First-principles data

| Formula | Symmetry | Theory | Remark | Result |
|---|---|---|---|---|
| BaGd2O3 | P-3m1, no. 164 | r²SCAN-L | not the ground state | N(E) within ~0.2 eV of E_F 0.613 states/eV per atom; degree of spin polarisation around E_F -47.21 %; maximum site-projected spin moment 6.633 μB |
| La2Al2SeS3 | Pm, no. 6 | HISS | - | V/N 22 Å^3/atom |